rVV10 run on VHf2SSe5 (P3m1) finished: density of states within about 0.2 eV of the Fermi energy = 0.286 states/eV per atom, degree of spin polarisation around E_F = 74.17 %, polycrystalline shear modulus in the Voigt-Reuss-Hill approximation = 21.65 GPa, Hill Young's modulus E_H = 54.53 GPa, elastic modulus C11 = 104.4 GPa, elastic modulus C12 = 31.25 GPa
AM05+U+SOC run on ordered Mg0.25Cd0.5Zn0.25S (Pm) finished: orientationally averaged effective hole mass (harmonic average) = 0.536 m_e